Crystal & Space group & Theory & Average distance between Cs and its 5 nearest neighbours [Å] \\
\hline
orthorhombic Fr$_3$CsBr$_4$Cl$_4$ & Amm2 & PBEsol & 3.453 \\
triclinic FrCsBr$_2$Cl$_2$ & P-1 & PBEsol & 3.448 \\